Computed values

zircon-type YAsO₄ by DFT-HSE06 => calculated least direct gap 6.15 eV, calculated band gap with spin-orbit coupling 6.15 eV
FeIn₃Ti₂O₁₀ in P2₁, monoclinic by r2SCAN+U => calculated least direct gap 2.65 eV, calculated band gap with spin-orbit coupling 2.59 eV
Ca2Ge3O8 in C2/m by r2SCANh => calculated least direct gap 5.22 eV, density 4.72 g/cm³, energy above competing phases 20 meV/atom
Ba₅Ga₆O₁₄ in P2₁/c, monoclinic by DFT-HSE06 => calculated least direct gap 4.75 eV
cubic CsFeO₂ by r2SCAN+U => calculated least direct gap 3.97 eV, calculated band gap with spin-orbit coupling 3.87 eV
MgZnSn₂As₄ in I4̄, tetragonal by DFT-HSE06 => calculated least direct gap 0.98 eV
La₂SiO₂ in I4/mmm, tetragonal by r2SCAN+rVV10 => calculated least direct gap 0.19 eV
Bi₂O₂Te in I4/mmm, tetragonal by DFT-HSE06 => calculated least direct gap 1.66 eV